Task: estimate the PBEsol result for a nanosheet of HfSn₂S₅Se (biaxially strained in plane by -1.5%).
Answer: strain-induced change in total energy 5.331 meV/atom and mean normal membrane stress (tension positive) -1.398 N/m

Q: What does MACE-MPA-0 (machine-learned potential) give for HfSiS (space group P4/nmm) (-1% biaxial strain in the (001) plane)?
A: The strain-induced change in total energy is 3.475 meV/atom and the ⟨σ∥⟩ (tension positive) is -3.401 GPa.

Task: estimate the PBE result for ZnSnO₃ (space group C2/m) (+2.25% shear deformation between [100] and [010]).
Answer: strain-induced change in total energy 1.278 meV/atom and shearing stress (τ) 1.415 GPa

Task: estimate the PBEsol result for Sr₂TiRuO₆ (space group P4/mmm) (+3.6% (100) biaxial strain, out-of-plane dimension fixed) (remark: doubtful).
Answer: strain-induced change in total energy 35.41 meV/atom and ⟨σ∥⟩ (tension positive) 12.68 GPa

Q: What does Tersoff (force field) give for 14H-SiC (+0.8% uniaxial strain parallel to [112̄0])?
A: The strain-induced change in total energy is 1.003 meV/atom and the uniaxial stress σ (positive in tension) is 3.978 GPa.

Task: estimate the PET-OMAD-S (machine-learned potential) result for YCu4Al8 (space group I4/mmm) (+3% biaxial strain in the (001) plane, other dimensions held).
Answer: strain-induced change in total energy 17.79 meV/atom and ⟨σ∥⟩ (tension positive) 5.897 GPa

Q: What does PBE give for a nanosheet of HfSSe (uniaxially strained by +1.6% along a shortest lattice vector, transverse dimensions unchanged)?
A: The strain-induced change in total energy is 2.431 meV/atom and the σ2D (uniaxial, tensile positive) is 1.227 N/m.

Q: What does PET-OMat-S+D3(BJ) (machine-learned potential) give for ordered GaTe₀.₇₅S₀.₂₅ (space group P3m1) (-1% (0001) biaxial strain)?
A: The strain-induced change in total energy is 1.627 meV/atom and the ⟨σ∥⟩ (tension positive) is -0.954 GPa.

Task: estimate the SevenNet-0 (machine-learned potential) result for TiHf₃C₃N (space group R3m) (+2% (0001) biaxial strain).
Answer: strain-induced change in total energy 12.77 meV/atom and ⟨σ∥⟩ (tension positive) 8.546 GPa

Task: estimate the PET-OMat-S (machine-learned potential) result for alpha-Si₃N₄ (space group P31c) (+0.5% (0001) biaxial strain).
Answer: strain-induced change in total energy 0.716 meV/atom and ⟨σ∥⟩ (tension positive) 2.220 GPa

Task: estimate the PET-OMat-S (machine-learned potential) result for ordered MgS₀.₅Se₀.₅ (space group R3̄m) (+2.4% (112̄0) biaxial strain, out-of-plane dimension fixed).
Answer: strain-induced change in total energy 10.41 meV/atom and ⟨σ∥⟩ (tension positive) 3.450 GPa

Task: estimate the PBEsol result for tetragonal SrTiO₃ (space group I4/mcm) (+4.5% shear deformation between [110] and [001]).
Answer: strain-induced change in total energy 7.652 meV/atom and shearing stress (τ) 4.824 GPa